According to PBEsol, the (11-20) ordered Mg0.5Zn0.5O surface (space group P3m1) (4.9 Å thick) has a surface energy σ of 1.3 J m⁻².
According to PW91, the (11-20) HgCd2S2Te surface (space group P3m1) (8.6 Å thick) has a VBM depth below vacuum of 5.6 eV.
According to r²SCAN, a two-dimensional crystal of ordered MoS1.5Te0.5 has an average nearest-neighbor distance of 2.452 Å, a thickness between the outermost atoms of 3.991 Å, a unit-cell edge length a of 3.274 Å, a lattice parameter b of 11.25 Å and a mean Te–neighbor distance (3 nearest neighbors) of 2.724 Å.
According to MS2, VTaP2O10 (space group Cm) (remark: doubtful) has a harmonic mean of the directional hole effective masses of 2.171 m0.
According to r²SCAN+D3(BJ), 2H-WSSe (space group P63mc) has an effective mass of electrons of 0.51 m0.
At the PET-OMat-S (machine-learned potential) level, the (001) PtTiSi surface (space group Pnma) (3.7 Å thick) shows a surface energy σ of 2.0 J m⁻².
At the PBE+D3(BJ) level, ordered In0.5Al0.25Ga0.25Sb (space group I-42m) shows a formation energy of -0.1 eV atom⁻¹.
At the r²SCAN level, the (110) Ni2Co3Ru surface (space group Pmmm) (8.1 Å thick) shows a net magnetic moment μ of 1.4 μB/atom.
At the vdW-DF-cx level, the (11-20) surface of KCaCO3F (space group P-6m2) (7.7 Å film) shows a VBM depth below vacuum of 5.7 eV.
At the PBE+D3 level, a neutral Si vacancy defect (site 6 of 8) in GeSi8C3 (space group P3m1) (36-atom supercell, elemental reference states) (remark: doubtful: it includes the strain energy of another functional's geometry) shows an E_f of -1.9 eV.
At the PBEsol level, the (11-20) ZnGePAs surface (space group R3m) (3.9 Å thick) shows an average nearest-neighbor distance of 2.287 Å, a separation of the film's two opposite outermost atomic planes of 2.605 Å and a shortest nearest-neighbor distance of 2.247 Å.
According to PBEsol, the (001) potassium tetrathioantimonate surface (space group I-43m) (11.5 Å thick) has an average nearest-neighbor distance of 2.645 Å, a separation of the film's two opposite outermost atomic planes of 10.19 Å and a shortest nearest-neighbor distance of 2.343 Å.
According to PBE, the (10-10) NiCo2Si6 surface (space group P-3m1) (13.1 Å thick) has a mean density of states in a window of roughly ±0.2 eV centred on E_F of 0.367 states/eV per atom.
At the HSE06 level, defect chalcopyrite Al2CdTe4 shows a calculated maximum gap around the Fermi energy of 2.424 eV and a calculated E_LUMO − E_HOMO of 2.424 eV.
According to PBEsol, the (001) B32 sodium thallide surface (9.6 Å thick) (remark: doubtful: it includes the strain energy of another functional's geometry) has a surface energy σ of 0.4 J m⁻².
At the r²SCAN level, Al2Sc4YN7 (space group Cm) shows a unit-cell edge length a of 10.66 Å, a lattice parameter b of 3.197 Å and a c-axis lattice parameter of 9.335 Å.
According to rVV10, GaTlSSe (space group P-6m2) has a unit-cell edge length a of 3.932 Å and a c-axis lattice parameter of 16.23 Å.
According to PBE, a N atom occupying an O lattice site (4-fold site) in SnRuSr2O6 (space group I4/m) (N doping level: 16.7%) (remark: not the ground state) has a mean density of states in a window of roughly ±0.4 eV centred on E_F of 0.268 states/eV per atom, a spin polarization near the Fermi level of 9.55 %, a cell spin magnetic moment of 2.817 μ_B and a max. atomic spin moment m_s of 1.634 μ_B.
According to PBE, the (11-20) In5NP2As2 surface (space group R3m) (4.2 Å thick) has a surface energy σ of 0.3 J m⁻².
According to r²SCAN+D3(BJ), a sheet of Sn2AsPCl2 (space group Pm) (3 layers) has an average nearest-neighbor distance of 2.406 Å, a thickness between the outermost atoms of 16.58 Å and a mean interlayer distance of 6.524 Å.
According to PBE, a Pb atom occupying a Sb lattice site in chalcostibite copper antimony disulphide (1/8 substitution) has a ΔE_sub of -0.2 eV.
According to r²SCAN+D3(BJ), ordered Hf0.5Ti0.5S2 (space group P2/m) has a volume per atom of 21 Å^3/atom.
According to PBE, the (10-10) platinum ditelluride surface (space group P-3m1) (7.0 Å thick) (remark: doubtful: it includes the strain energy of another functional's geometry) has a surface energy σ of 0.3 J m⁻².
At the LDA level, the (001) B27 titanium monosilicide surface (4.9 Å thick) shows a surface energy σ of 2.8 J m⁻².